| Crystal | Space group | Case | Theory | Remark | Result |
|---|---|---|---|---|---|
| copper substituting for silicon at the (211) twin boundary in C11b WSi2 | - | substituting for Si 2.0 Å from the boundary plane, one solute atom per 0.85 nm² | r²SCAN | not checked against measurements | segregation energy E_seg (zero: solute substituting in bulk WSi2, negative: bound) -0.42 eV |
| isolated slab with 6 metal-atom layers built from bulk P21/c HfO2 in the (001) orientation | - | at +1.5% biaxial strain, bare | r2SCAN+rVV10 | not checked against measurements | effective co-ordination number of cation layer 1, counting inwards from each face and averaging the two 4.9; effective co-ordination number of cation layer 2, counting inwards from each face and averaging the two 6.3; effective co-ordination number of cation layer 3, counting inwards from each face and averaging the two 6.6 |
| L12 YPt3 | Pm-3m | r2SCAN structure | r2SCAN+SOC + Boltzmann transport with a constant mean free path | the same calculation in r2SCAN missed its lab check | apparent Hall density at T = 295 K based on the magnitude of the average RH 2.07 ×10²² cm⁻³; Hall-effect mobility at 295 K per nm of carrier mean free path 2.70 cm2/V·s |
| C11b MoSi2(110) / 1 atomic plane of rock-salt TiN(001) / C11b MoSi2(110) junction | - | listed from the bottom up, matched at 6:12:6 surface cells, strained by up to 2.5%, each crystal's close-packed rows turned from the last one's by 3° then 3° | r2SCAN + Landauer transport | this method missed its lab check on sharp joins of pure metals; an idealized interface; a layer is distorted or partly rebuilt; sensitive to the cell, as the crystal has few channels | RA product 15.1 fΩ m²; electron reflection coefficient R (mean) 62.6 %; Landauer–Büttiker conductance per unit area 0.04136 ×10¹⁵ S/m² |
| crystalline InGaZnO4 (R3m) at a substitutional Sb doping level of 3.1×10²¹/cm³ (Ga-site fraction 25%) | - | crystal with Ga and Zn in separate layers, periodic array of neutral dopants, at the undoped r2SCAN lattice, no spin-orbit coupling | TASK on r2SCAN geometries | not checked against measurements; the conduction band edge is ill-defined | doping-induced shift of the lowest level of the split conduction band edge -1.768 eV; spectral weight of the lowest level of the split conduction band edge 53 %; ΔE of the second-lowest split CBM level (doped minus undoped) 1.061 eV; spectral weight (split conduction band edge, 2nd-lowest level) 44 % |
| hydroxylated α-cristobalite SiO2(101) with 4.9 single silanols per nm² | - | reaction O-MoOCl3* + H2S → O-MoOCl2(SH)* + HCl (co-reactant's ligand exchange; following O-H* + MoOCl4 → O-MoOCl3* + HCl; the grafted Mo is bonded to one O of the surface), 1.63 nm² cell | HSE06-D3(BJ)//r2SCAN+rVV10 | r2SCAN+rVV10 missed its lab check on barriers | activation barrier relative to the adsorbed state 0.57 eV; apparent activation energy (TS relative to the separated reactants) 0.08 eV; reverse activation barrier measured from the adsorbed final state 0.19 eV; overall reaction barrier, maximum energy rise from any state to a subsequent state, including product desorption 0.66 eV |
| the aqueous equilibrium [Cu(H2O)4]⁺ + C6H4N3⁻ ⇌ [Cu(C6H4N3)(H2O)] + 3 H2O | - | ligand, in any protonation state: benzotriazole | ωB97M-V/SMD//B3LYP-D4 with 12 explicit outer waters | this method missed its lab check; the method's mean absolute error on like measurements is 1.8 log units | log10 of the association constant at 25 °C 7.1; standard Gibbs free energy of reaction at 25 °C -40.7 kJ mol⁻¹ |
| B at the coincidence interface of Rh(111) with β-Si3N4(0001) | - | most stable interstitial site, one solute atom per 1.56 nm², matched at 25:3 surface cells, rotated by 30°, Si3N4 strained by 2% and 2% | r²SCAN | not checked against measurements; an idealized interface, with no sites tried inside the Si3N4 | segregation energy relative to an interstitial site in bulk Rh (negative = favorable segregation) -0.88 eV |
| zinc-blende AlAs | F-43m | H on As's site, charge +2, H relaxed off the site, no free-carrier scattering | r2SCAN + T-matrix and Boltzmann transport | this method missed its lab check on dopants that give free carriers; the defect's scattering is probably a little low | phonon thermal conductivity at 300 K and a defect density of 1 × 10¹⁷ cm⁻³ 99.9 W m⁻¹ K⁻¹; phonon thermal conductivity at 300 K and a defect density of 1 × 10¹⁸ cm⁻³ 94.5 W m⁻¹ K⁻¹; lattice thermal conductivity (LTC) with 1 × 10^19 defects/cm^3 at T = 300 K 66.2 W m⁻¹ K⁻¹; lattice thermal conductivity κL (300 K, 1e20 defects/cm³) 25.9 W m⁻¹ K⁻¹; kL (300 K, defect conc. 1e21 cm⁻³) 8.40 W m⁻¹ K⁻¹ |
| Ga-Zn-O in the amorphous phase (Ga:Zn at. ratio 1:5) | - | Zn atom (neighbours O at 1.91, 1.94, 1.97 and 2.02 Å; nearest metal Zn at 2.97 Å; 3.43 Å from the defect) at an O vacancy (charge +1; the missing O was bonded to 2 Ga and 1 Zn; nearest metals Ga at 1.6 Å, Zn at 1.8 Å, Ga at 2.1 Å, Zn at 3.4 Å and Zn at 3.4 Å) | LAK on r2SCAN geometries | a learned potential made the glass; this form is never the stable one in HSE06 | atomic s spin population ρs in the PAW sphere -0.002 electrons; α minus β p-electron population in the atom's PAW sphere -0.003 electrons; d-orbital spin population in the atom's PAW sphere 0.002 electrons |
| product complex (PC) for the ligand exchange NbBr5(g) + AlH(CH3)2(g) → NbHBr4(g) + Al(CH3)2Br(g) | - | singlet | PBE0-D3(BJ)//ωB97X-D3(BJ) | not checked against measurements | enthalpy relative to the separated reactants at 298 K -143.3 kJ mol⁻¹ |
| alpha-diniobium carbide | Pnma | r2SCAN structure, axes b < c < a | PBEsol + Boltzmann transport with a constant mean free path | the same calculation in r2SCAN missed its lab check | apparent Hall density at T = 295 K based on the magnitude of the average RH 0.428 ×10²² cm⁻³; Hall-effect mobility at 295 K per nm of carrier mean free path 3.85 cm2/V·s |
| deprotonation of [Ti(C4H4O6)(OH)2(H2O)2] in water to give [Ti(C4H3O6)(OH)2(H2O)]⁻, H2O and H⁺ | - | ligand, in any protonation state: L-tartrate | ωB97M-V/C-PCM//B3LYP-D4 with no outer waters and a literature proton hydration energy | the same calculation in ωB97M-V/SMD missed its lab check | −log₁₀ Ka (T = 25 °C) -1.3 |
| bare TiN(100) | - | C atom (bonded to 3 H and N; one of 6 alike) of intact adsorbed SiH(NMe2)3, coverage 0.86 per nm² | RPBE ΔSCF on r2SCAN+rVV10 geometries | its lab check passed, but had no case like this; the hole is probably overscreened in this small cell | binding energy of the C 1s photoemission line (zero at the Fermi level, calibrated using one measured line) 286.52 eV |
| non-crystalline Ta2O5 with 4.7 surface OH groups per square nanometer | - | reaction [C2H5O]* + MoO2Cl2 → Cl* + [C2H5O]MoO2Cl at a full inhibitor layer of ethanol (bound by EtOH + OH* → C2H5O* + H2O; 4.7 per nm²), 1.27 nm² cell, gas at 10 Pa | transition-state theory on ωB97M-V//r2SCAN+rVV10 | not checked against measurements; from a constrained structure, not a true saddle; one patch of a glass that a learned potential made; the products lie above the transition state; the slab has a lower form; with estimated vibrations | activation energy of the reaction from the adsorbed state, from the local Arrhenius slope at 400 °C 0.35 eV; lg(k/s⁻¹) for the reaction starting from the adsorbed state, 400 °C 10.6; base-10 logarithm of the reactive sticking coefficient, 400 °C -1.1 |
| OH-covered Cu2O(100) (5.6 bridging OH per nm²), a model for native Cu oxide | - | HfCl4 adsorbed on a full inhibitor layer of aniline (bound by aniline + OH* → C6H6N* + H2O; 4.2 per nm²), 1.43 nm² cell | optB88-vdW//r2SCAN+rVV10 | not checked against measurements; the adsorbed precursor has a lower state, perhaps behind a barrier | energy of molecular adsorption, with negative values meaning bound -0.54 eV |
| clean Rh(111) surface | - | Zr atom (bonded to 4 Cl, and to 4 Rh of the surface) of intact adsorbed ZrCl4, coverage 1.01 per nm² | RPBE ΔSCF on r2SCAN+rVV10 geometries | not checked against measurements; less sure for a transition metal in a compound | EB(Zr 3d5/2) + Φ(adsorbate-free surface) − EB(Zr 3d5/2 of Zr bonded to 4 Cl in gas-phase ZrCl4) -3.84 eV |
| intermediate formed when MoCl4 undergoes gas-phase ligand exchange with BH3 to yield MoHCl3 and BH2Cl | - | triplet, with both the old and the new bonds | ωB97X-D3(BJ) | - | relative entropy at 298 K and 1 bar (vs. separated reactants) -141.9 J/(mol K); bond length d_Mo–B of the additional bond between the two reacting species 2.23 Å; Mayer bond order (MBO) of the additional Mo–B bond linking the reactants 0.46; bond length d_Mo–H of the additional bond between the two reacting species 1.95 Å; Mayer bond order (MBO) of the additional Mo–H bond linking the reactants 0.27; net Hirshfeld charge on the first reactant moiety 0.06 e |
| gallium arsenide | F-43m | intrinsic stacking fault (ISF) on (111), with 10×10²⁰ free electrons per cm³ | PBEsol on r2SCAN geometries | not checked against measurements | planar fault energy 40.4 mJ/m² |
| gas-phase dissociation NEt → C2H5 + N | - | parent molecule: ethylnitrene | B2GP-PLYP-D3(BJ)//ωB97X-D3(BJ) | not checked against measurements | bond dissociation energy at 0 K 3.03 eV |
| single Cu adatom on the W(110) surface whose outermost layer is one-quarter Si | - | - | transition-state theory on r2SCAN+rVV10 | not checked against measurements; the added element's arrangement is assumed; the prefactor is assumed, and may be tenfold off | exchange rate per path with a surface atom at 25 °C 2000 s⁻¹; exchange rate per path with a surface atom at 100 °C 130000 s⁻¹; exchange rate per path with a surface atom at 250 °C 1.5e+07 s⁻¹; exchange rate per path with a surface atom at 400 °C 2.2e+08 s⁻¹ |
| the reactant complex of the gas-phase oxidative addition Ni(PF3)3 + Si2H6 → Ni(SiH3)2(PF3)3 | - | singlet | PW6B95-D3(BJ)//ωB97X-D3(BJ) | not checked against measurements | enthalpy relative to the separated reactants at 298 K -70.1 kJ mol⁻¹ |
| bond cleavage in CH3I* yielding CH3* and I* on the Mo/N-terminated (001) facet of β-phase Mo2N | - | - | harmonic transition-state theory on rev-vdW-DF2 | this method missed its lab check on barriers | base-10 logarithm of the forward reaction rate constant in s⁻¹ at 200 °C 10.8; base-10 logarithm of the forward reaction rate constant in s⁻¹ at 300 °C 11.2; base-10 logarithm of the forward reaction rate constant in s⁻¹ at 400 °C 11.5; log10 of the backward rate constant in site⁻¹ s⁻¹ at 300 °C and unit coverages -5.9; log10 of the reactive uptake coefficient per gas-surface collision at T = 300 °C 0.0 |
| bare Ru(0001) | - | tricarbonyl(trimethylenemethane)ruthenium adsorbed on a full inhibitor layer of 2,2,6,6-tetramethyl-3,5-heptanedione (enol) (bound by Hthd → C11H19O2* + ½ H2; 1.9 per nm²), 1.57 nm² cell, gas at 10 Pa | transition-state theory on optB88-vdW//r2SCAN+rVV10 | not checked against measurements; the adsorbed precursor has a lower state, perhaps behind a barrier; with estimated vibrations | common logarithm of the fraction of sites occupied by the intact molecule at equilibrium at 250 °C, disregarding reactions -7.4 |
| zinc-blende InP | F-43m | Li on In's site, charge -2, no free-carrier scattering, 1e20 defects/cm³ | HSE06 (partly with r2SCAN force constants) + T-matrix and Boltzmann transport | the same calculation in r2SCAN missed its lab check on dopants that give free carriers; the defect's scattering is probably a little low; the change in the bonds probably reaches beyond the atoms calculated | lattice thermal conductivity at 300 K with defect scattering from force-constant changes only 26.7 W m⁻¹ K⁻¹ |
| wurtzite aluminum nitride | - | N–N complex (N_i–N_i), charge +2, atom: Al with 5 N at 1.79 to 2.32 Å and 2 Al at 2.60 to 2.61 Å, 1.8 Å from the defect | PBEsol ΔSCF on r2SCAN geometries | such values missed their lab check, which had only other elements | Al 2p XPS chemical shift relative to the defect-free host 1.26 eV |
| fourth transition state in the aqueous cleavage of the Si-O bond of SiF3-OB(OH)2 (a cluster model of borosilicate glass) by HF2⁻ | - | 3 further explicit waters, etchant at 1 mol/L, associative path; at this point: Si-O breaks and H transfer | ωB97M-V/SMD//B3LYP-D4 | - | Si-O WBO (bond to leaving group) 0.06; partial charge on the central Si from IAO population analysis 2.04 e; q_IAO(leaving O) -0.76 e |
| TiN/Al0.67Sc0.33N/TiN stack in short circuit ((0001)-oriented wurtzite film, Ti-terminated (111) electrodes) | - | 12 cation planes thick, ordered alloy with zigzag chains of the rarer cation, rock-salt TiN strained to fit the film, abrupt single-domain model, at the interface that the polarization points away from | r2SCAN+rVV10 | not checked against measurements; the electrode is strained by up to 5.6% | surface density of contacts between the film's Sc and the electrode's Ti 14.5 per nm²; length of the shortest contact between scandium in the film and titanium in the electrode 2.69 Å; interatomic distance averaged over Sc(film)···Ti(electrode) contacts 3.18 Å |
| amorphous InGaZnO4 | - | O atom (bonded to 1 In, 2 Ga and 1 Zn; 2.90 Å from the defect) at an O vacancy holding two H (charge +2; as one H on metal and a hydroxyl; the missing O was bonded to 2 In, 1 Ga and 1 Zn; nearest metals In at 2.0 Å, Zn at 2.1 Å, Ga at 2.3 Å, In at 2.8 Å and Zn at 3.2 Å) | r²SCAN | not checked against measurements; a learned potential made the glass; without the cell's charged background, about 0.2 eV higher per unit of positive charge; with the core hole its sign may differ | initial-state O 1s binding energy relative to the average for oxygen in the defect-free film 0.17 eV; initial-state chemical shift of the O 1s XPS binding energy from the same atom's defect-free value 0.27 eV |
| aqueous conversion of [TaO(H3SiO4)(OH)3(H2O)]⁻ (octahedral, singlet, ligand bound by 1 O, protonated at O ×3) to [Ta(H3SiO4)(OH)5]⁻ (octahedral, singlet, ligand bound by 1 O, protonated at O ×3) | - | balanced by liquid water; ligand, in any protonation state: silicate | ωB97M-V/SMD//B3LYP-D4 with 12 explicit outer waters and a learned potential's vibrations | not checked against measurements; unsure by about 10 kJ/mol | Gibbs energy change under standard-state conditions at 25 °C 1.0 kJ mol⁻¹ |
| In in place of one Si atom 0.6 Å below the Co/Si-terminated CoSi(100) surface | - | In relaxes off the site | rev-vdW-DF2 | this method missed its lab check on pure metals; the clean slab may be magnetic | E_subst for In replacing Si, with μ(In) = E(InH3, gas) − (3/2)E(H2, gas) and μ(Si) = E(solid Si) per atom -0.95 eV |
| reaction MoF2(OH)(g) + e⁻ → MoF(OH)⁻(g) + F(g) | - | - | PBE0-D3(BJ)//ωB97X-D3(BJ) | not checked against measurements; a ground state's spin is unsure | thermochemical reaction threshold ΔE(0 K) 4.44 eV |